First-principles data

r²SCAN run on La5Ga4Al (P4/mmm), (101) surface, 10.9 Å film finished: N(E) within ~0.2 eV of EF = 0.695 states/eV per atom
GGA-PBEsol run on MoTaSi (P-62m, hexagonal) finished: N(E) within ~0.2 eV of EF = 0.355 states/eV per atom, VRH shear modulus G = 128.1 GPa, E_VRH = 327.2 GPa, C11 = 411.8 GPa, C12 = 164.9 GPa, C13 = 175.7 GPa
WC run on Ga2PdRu (110) (P4/mmm, tetragonal), 10.8-Å-thick slab (remark: doubtful) finished: N(E) within ~0.2 eV of EF = 0.458 states/eV per atom
DFT-LDA run on Sn2NiAuPd (11-20) (P3m1, trigonal), 8.7-Å-thick slab finished: N(E) within ~0.2 eV of EF = 0.493 states/eV per atom
rev-vdW-DF2 run on Sn2PtLa2 (010) (C2/m, monoclinic), 9.3-Å-thick slab finished: N(E) within ~0.2 eV of EF = 0.908 states/eV per atom
HSE run on HfInSe2 (R3m), (11-20) surface, 5.4 Å film finished: N(E) within ~0.2 eV of EF = 0.099 states/eV per atom
r²SCAN run on Ti3HfC2N2 (110) (P4mm, tetragonal), 4.4-Å-thick slab finished: N(E) within ~0.2 eV of EF = 0.339 states/eV per atom
HSE run on PdCuAsO (P4/nmm), (100) surface, 3.9 Å film (remark: doubtful) finished: N(E) within ~0.2 eV of EF = 0.104 states/eV per atom
r2SCAN-L run on AlCoLa (C2/m, monoclinic) finished: N(E) within ~0.2 eV of EF = 0.672 states/eV per atom
r2SCAN+SOC run on Hf5N4 (I4/m, tetragonal) finished: N(E) within ~0.2 eV of EF = 0.414 states/eV per atom
r²SCAN run on Cu8Au2Ge (100) (C2/m, monoclinic), 12.6-Å-thick slab finished: N(E) within ~0.2 eV of EF = 0.332 states/eV per atom
GGA-PBEsol run on AlCuPd2 (100) (I4/mmm, tetragonal), 12.0-Å-thick slab (remark: doubtful) finished: N(E) within ~0.2 eV of EF = 0.322 states/eV per atom
DFT-LDA run on Al5Cu (101) (P4/mmm, tetragonal), 13.6-Å-thick slab (remark: doubtful) finished: N(E) within ~0.2 eV of EF = 0.333 states/eV per atom
r2SCAN+rVV10 run on MnTaTi (I4mm, tetragonal) finished: N(E) within ~0.2 eV of EF = 0.868 states/eV per atom, average band velocity magnitude at EF = 3.373 10⁵ m/s
GGA-PBEsol run on IrLaMgGe2 (100) (I-4m2, tetragonal), 8.3-Å-thick slab finished: N(E) within ~0.2 eV of EF = 0.644 states/eV per atom
r²SCAN run on Sc3SiSe (P2_1/m, monoclinic) finished: N(E) within ~0.2 eV of EF = 0.910 states/eV per atom
SCC-DFTB (tight binding) run on 4H-Ag (P63/mmc), (10-11) surface, 4.2 Å film finished: N(E) within ~0.2 eV of EF = 0.415 states/eV per atom
HSE run on Ta5W4Al (P4/mmm), (110) surface, 6.9 Å film (remark: doubtful) finished: N(E) within ~0.2 eV of EF = 0.686 states/eV per atom
r2SCAN+SOC run on GaZnZr4 (101) (P4/mcc, tetragonal), 6.1-Å-thick slab finished: N(E) within ~0.2 eV of EF = 1.105 states/eV per atom
N12-SX run on MgLaNiAl, (110) film, about 8 Å thick (on the ordered crystal's own axes), with Tl for the outermost Al finished: N(E) within ~0.2 eV of EF = 0.493 states/eV per atom
GGA-PBEsol run on HfScP2 (10-10) (R-3m, rhombohedral), 10.6-Å-thick slab finished: N(E) within ~0.2 eV of EF = 0.515 states/eV per atom
r2SCAN+rVV10 run on kotulskite (PdTe) (P63/mmc), (11-20) surface, 10.4 Å film finished: N(E) within ~0.2 eV of EF = 0.563 states/eV per atom
HSE run on Ba2CaReO6 (I4/m) finished: N(E) within ~0.2 eV of EF = 0.419 states/eV per atom
DFT-LDA run on Al2BaSi2 (101) (I4/mmm, tetragonal), 8.0-Å-thick slab finished: N(E) within ~0.2 eV of EF = 0.299 states/eV per atom
HSE run on Zn5Cu4Ag (110) (P4/mmm, tetragonal), 8.1-Å-thick slab (remark: doubtful) finished: N(E) within ~0.2 eV of EF = 0.226 states/eV per atom
r2SCAN+SOC run on ZnMgSr2 (11-20) (R3m, rhombohedral), 9.5-Å-thick slab finished: N(E) within ~0.2 eV of EF = 1.015 states/eV per atom
HSE run on Pd2LaSbP (100) (P4/nmm, tetragonal), 6.7-Å-thick slab (remark: doubtful) finished: N(E) within ~0.2 eV of EF = 0.313 states/eV per atom
GAM run on SnNi2Zr (P6_3/mmc, hexagonal) finished: N(E) within ~0.2 eV of EF = 0.707 states/eV per atom
rev-vdW-DF2 run on PdYBC, (100)-cut slab, about 9 Å thick, orientation given in the ordered crystal's axes, with platinum in place of the outermost palladium finished: N(E) within ~0.2 eV of EF = 0.267 states/eV per atom
GGA-PBEsol run on IrPtNi3Al5 (P4mm), (110) surface, 6.2 Å film (remark: doubtful) finished: N(E) within ~0.2 eV of EF = 0.429 states/eV per atom
TASK run on Al2Ni2Co, (001)-cut slab, about 7 Å thick, orientation given in the ordered crystal's axes, with platinum in place of the outermost nickel finished: N(E) within ~0.2 eV of EF = 0.300 states/eV per atom
r²SCAN run on Ni2PdCo (11-20) (P3m1, trigonal), 5.1-Å-thick slab finished: N(E) within ~0.2 eV of EF = 0.935 states/eV per atom, spin polarization ratio near the Fermi energy = -59.62 %, largest on-site spin moment = 2.220 Bohr magnetons